DFT results

We ran optB88-vdW on VMnIrNi (space group Pmmm) (+2% uniaxial strain along [100], other dimensions held) (remark: doubtful) and found that its density of states within about 0.2 eV of the Fermi level is 0.998 states/eV per atom, its mean Fermi velocity is 2.850 10⁵ m/s, its spin polarisation near the Fermi level is -4.44 % and its largest spin moment on one atom is 2.553 μB. We ran vdW-DF-cx on calcium copper zinc boride (CaCu2Zn2B) (space group No. 123) (at the lattice parameters of CaRu2Zn2B) and found that its density of states within about 0.2 eV of the Fermi level is 0.264 states/eV per atom. When YCu3Al2 intermetallic (space group No. 191) is calculated with DFT (PBEsol), the density of states within about 0.2 eV of the Fermi level is 0.442 states/eV per atom, the shear modulus (Hill average) is 64.34 GPa, the Young's modulus (Hill average) is 162.0 GPa, the elastic constant C11 is 180.1 GPa, the elastic constant C12 is 70.44 GPa and the elastic constant C13 is 71.34 GPa. We ran r2SCAN meta-GGA on La4Cd3Ga intermetallic (space group No. 166) and found that its density of states within about 0.2 eV of the Fermi level is 1.226 states/eV per atom. When Nb3N2 (space group R-3c) is calculated with r2SCAN meta-GGA, the density of states within about 0.2 eV of the Fermi level is 0.489 states/eV per atom. We ran HSE06 hybrid DFT on palladium nickel phosphide (PdNiP) (space group No. 189) and found that its density of states within about 0.2 eV of the Fermi level is 0.328 states/eV per atom. When LaInGaSn (space group Pmmm) is calculated with r2SCAN+SOC, the density of states within about 0.2 eV of the Fermi level is 0.465 states/eV per atom. When Fe2CoPd3 intermetallic (space group No. 10) is calculated with DFT (PBEsol), the density of states within about 0.2 eV of the Fermi level is 0.863 states/eV per atom, the spin polarisation near the Fermi level is -67.12 % and the largest spin moment on one atom is 2.922 μB. When Si5C (space group No. 156) (+0.8% (0001) biaxial strain) is calculated with HSE06 hybrid DFT, the density of states within about 0.2 eV of the Fermi level is 0.015 states/eV per atom, the energy relative to the unstrained cell is 1.586 meV/atom and the mean in-plane stress, positive in tension is 1.873 GPa. We ran vdW-DF-cx on InCu5Sn2 intermetallic (space group No. 38) (remark: doubtful) and found that its density of states within about 0.2 eV of the Fermi level is 0.227 states/eV per atom. When barium rhodium boride (BaRh3B2) (space group No. 191) (-1% (0001) biaxial strain) is calculated with optB88-vdW, the density of states within about 0.2 eV of the Fermi level is 0.373 states/eV per atom, the energy relative to the unstrained cell is 3.456 meV/atom and the mean in-plane stress, positive in tension is -3.788 GPa. We ran HISS on MgSc2Rh intermetallic (space group No. 99) (P = 6 GPa) and found that its density of states within about 0.2 eV of the Fermi level is 0.296 states/eV per atom, its spin polarisation near the Fermi level is 66.32 % and its largest spin moment on one atom is 0.605 μB. We ran AM05 on Ta3W (space group Immm) and found that its density of states within about 0.2 eV of the Fermi level is 0.927 states/eV per atom and its mean Fermi velocity is 5.164 10⁵ m/s. When As5P3 (space group P3m1) is calculated with HSE06+D3(BJ), the density of states within about 0.2 eV of the Fermi level is 0.121 states/eV per atom. We ran HSE06 hybrid DFT on tantalum gallium phosphide (TaGaP) (space group No. 129) (at the lattice parameters of TaSiP) and found that its density of states within about 0.2 eV of the Fermi level is 0.281 states/eV per atom. We ran r2SCAN meta-GGA on NbRu2Mo5 intermetallic (space group No. 139) and found that its density of states within about 0.2 eV of the Fermi level is 1.176 states/eV per atom. When NbPt (space group P4/mmm) is calculated with HSE06 hybrid DFT, the density of states within about 0.2 eV of the Fermi level is 0.401 states/eV per atom and the mean Fermi velocity is 8.718 10⁵ m/s. When TaAgAl (space group I4mm) (on the lattice of TaPtAl) is calculated with HSE06 hybrid DFT, the density of states within about 0.2 eV of the Fermi level is 0.351 states/eV per atom and the mean Fermi velocity is 5.575 10⁵ m/s. When MgNi2Ga intermetallic (space group No. 123) (at the lattice parameters of MgPt2Ga) is calculated with r2SCAN meta-GGA, the density of states within about 0.2 eV of the Fermi level is 0.535 states/eV per atom, the mean Fermi velocity is 4.824 10⁵ m/s and the largest spin moment on one atom is 0.000 μB. When Zr2MoCu intermetallic (space group No. 123) (at the lattice parameters of Zr2MoAu) is calculated with r2SCAN+SOC, the density of states within about 0.2 eV of the Fermi level is 0.927 states/eV per atom and the mean Fermi velocity is 3.641 10⁵ m/s. We ran AM05 on Ca2RhNi2 intermetallic (space group No. 71) and found that its density of states within about 0.2 eV of the Fermi level is 0.649 states/eV per atom. We ran r2SCAN+D3(BJ)-ATM+SOC on La2CdCu intermetallic (space group No. 6) (at the lattice parameters of La2AuCu) and found that its density of states within about 0.2 eV of the Fermi level is 0.975 states/eV per atom and its mean Fermi velocity is 2.665 10⁵ m/s. When Cu2NbAs2 (space group P-3m1) is calculated with HSE06 hybrid DFT, the density of states within about 0.2 eV of the Fermi level is 0.525 states/eV per atom, the shear modulus (Hill average) is 42.73 GPa, the Young's modulus (Hill average) is 115.4 GPa, the elastic constant C11 is 190.3 GPa, the elastic constant C12 is 90.00 GPa and the elastic constant C13 is 104.3 GPa. When NbCo2Cu (space group Fm-3m) (-1.5% biaxial strain in the (001) plane) is calculated with SCAN, the density of states within about 0.2 eV of the Fermi level is 0.314 states/eV per atom, the mean Fermi velocity is 3.487 10⁵ m/s, the energy relative to the unstrained cell is 2.169 meV/atom and the mean in-plane stress, positive in tension is -1.493 GPa.